First-principles data

We ran ωB97X-D3(BJ) on the activated complex through which CH4 oxidatively adds to Co(CO)3 in the gas phase to yield CoH(CH3)(CO)3 (S = 1/2 pathway) and found that its breaking C–H bond length is 1.76 Å, its Mayer bond order of the scissile carbon–hydrogen bond is 0.26, its Co-C distance (forming bond) is 2.02 Å, its Mayer bond order (MBO) of the Co–C bond being formed is 0.77, its Co-H distance (forming bond) is 1.46 Å and its Mayer bond order (MBO) of the Co–H bond being formed is 0.65.